DFT results

With G0W0+BSE, we obtain for monoclinic BaGaH5 (P2_1, no. 4) a n_BSE(589 nm) of 2.064.
Calculations on hexagonal ordered Al0.5InGa0.5O3 (P-6m2, no. 187) with HSE06+BSE yield a n_BSE(589 nm) of 2.038.
With HSE06+BSE, we obtain for tetragonal AlB3N4 (P-4m2, no. 115) a n_BSE(589 nm) of 2.157.
With HSE06+BSE, we obtain for Bi2TaNbO8 (C2) a n_BSE(589 nm) of 2.669.
With HSE06+BSE, we obtain for tetragonal ordered BaHf0.5Zr0.5O3 (P4/mmm, no. 123) (-1.6% biaxial strain in the (001) plane) a n_BSE(589 nm) of 2.228.
With G0W0+BSE, we obtain for Na2InAlSe4 (I-4) a n_BSE(589 nm) of 2.361.
Experimentally, CdCl2 (R-3m) has a refractive index of 1.714 (at 589 nm, least principal value). With HSE06+BSE, we obtain for tetragonal CdCl2 (P4_2/mnm, no. 136) a n_BSE(589 nm) of 2.050.
Calculations on Mg2SnSiO6 (C2/m) with HSE06+BSE yield a n_BSE(589 nm) of 1.907.